DFT results

| Compound | Symmetry | System | Method | Remark | Result |
|---|---|---|---|---|---|
| vanadium carbide (VC) | Fm-3m, #225 | bound O–vacancy pair, with the vacancy on the V site,, O coordinated to 5 V, host C displaced off-site, vacancy formation energy included, O from H2O releasing H2, removed V referenced to elemental V | PBEsol on rescaled r2SCAN geometries | not checked against measurements; run without spin, though r2SCAN would give the crystal moments | heat of solution without zero-point correction 3.51 eV; solution energy with zero-point vibrational energy (ZPVE) evaluated at the r2SCAN level 3.28 eV |
| Ta5N6 | P63/mcm, #193 | Ir_i center | PBEsol on r2SCAN geometries | not checked against measurements | solution energy of Ir relative to bulk Ir 5.60 eV |
| tantalum nitride (TaN) | P-6m2, #187 | Os_Ta center, chemical-potential range limited by precipitation of the pure elements or by vacancies forming spontaneously, without other compounds as competing phases | PBEsol on r2SCAN geometries | not checked against measurements | solution energy of Os under Ta-rich conditions, relative to bulk Os 4.75 eV; solution energy of Os under N-rich conditions, relative to bulk Os 2.08 eV |
| divanadium nitride (V2N) | P-31m, #162 | bound O–vacancy pair, with the vacancy on the N site,, most favorable of the nonequivalent N sites, O in 6-fold V coordination, counting the cost of creating the vacancy, chemical potentials of O from gaseous O2 and of N from its elemental phase | RPBE on rescaled r2SCAN geometries | not checked against measurements | heat of solution without zero-point correction -0.71 eV; solution energy with zero-point vibrational energy (ZPVE) evaluated at the r2SCAN level -0.67 eV |
| iridium oxide (IrO2) | P42/mnm, #136 | Sb_O center | optB86b-vdW on r2SCAN geometries | not checked against measurements | E_sol(Sb) vs. bulk Sb and O2 7.35 eV |
| hafnium (Hf) | P63/mmc, #194 | Ga_Hf center | RPBE on r2SCAN geometries | not checked against measurements | solution energy of Ga relative to bulk Ga -0.50 eV |
| Co atom dissolved interstitially in amorphous Ge2As3Se5 | - | charge state -1, E_F at midgap, averaged over the lowest-energy site of each cell | PBEsol on r2SCAN geometries | not checked against measurements; a learned potential made the glass; the guest binds to a flaw of the glass in some cells | solution energy relative to bulk Co 0.65 eV; E_sol (ref. free Co atom) -5.17 eV |
| IrAl | Pm-3m, #221 | bound He–vacancy pair, with the vacancy on the Ir site,, He neighbors: 8 Al + 6 Ir, incl. vacancy formation energy, μ(He) from He(g), μ(Ir) from elemental Ir | r2SCAN+rVV10 on rescaled r2SCAN geometries | not checked against measurements; the real crystal is probably full of vacancies, unlike this ideal one | heat of solution without zero-point correction 2.30 eV; solution energy with zero-point vibrational energy (ZPVE) evaluated at the r2SCAN level 2.40 eV |
| titanium disilicide (TiSi2) | Cmcm, #63 | Hf_Ti center, chemical-potential range limited by precipitation of the pure elements or by vacancies forming spontaneously, without other compounds as competing phases | RPBE on r2SCAN geometries | not checked against measurements | solution energy of Hf under Ti-rich conditions, relative to bulk Hf 0.01 eV; solution energy of Hf under Si-rich conditions, relative to bulk Hf -1.37 eV |
| an extra Rh atom in amorphous AlN | - | charge +2, Fermi level at mid-gap, mean over cells' lowest sites | HSE06 on r2SCAN geometries | not checked against measurements; a learned potential made the glass; charge or spin leaves the guest in some cells | E_sol (ref. free Rh atom) -1.82 eV |
| IrSi | Pnma | Bi on Ir's site | DFT-r2SCAN | not checked against measurements | dissolution energy of Bi with elemental bulk Bi and Ir as reference states 4.33 eV |
| nickel disilicide (NiSi2) | Fm-3m, #225 | Ca_Ni center | optB86b-vdW on r2SCAN geometries | not checked against measurements | dissolution energy of Ca with elemental bulk Ca and Ni as reference states 5.02 eV |
| Ni2Al3 | P-3m1 | Sb on Ni's site, rich limits set by the pure elements or spontaneous vacancies, ignoring other compounds | RPBE on r2SCAN geometries | not checked against measurements; may not be converged with the cell's size | solution energy of Sb under Ni-rich conditions, relative to bulk Sb 3.37 eV; solution energy of Sb under Al-rich conditions, relative to bulk Sb 1.88 eV |
| SiO2 glass of ordinary density modelled by the bond-switching method | - | one HF molecule, most stable site in a single supercell, center 2.49 Å from the nearest unperturbed host atom, shortest guest–host distance d(H–O) = 1.62 Å | rev-vdW-DF2 on r2SCAN+rVV10 geometries | not checked against measurements; the glass is a bond-switching model | solution energy (relative to the free gas, negative if bound) -0.48 eV |
| Ti2CN | I41/amd | Zn on C's site, an ordered alloy | RPBE on r2SCAN geometries | not checked against measurements | defect formation energy of dissolved Zn, carbon chemical potential from diamond, Zn from its bulk 4.67 eV |
| tungsten disilicide (WSi2) | I4/mmm, #139 | Sc_W center | optB86b-vdW on r2SCAN geometries | not checked against measurements; may not be converged with the cell's size | dissolution energy of Sc with elemental bulk Sc and W as reference states 0.64 eV |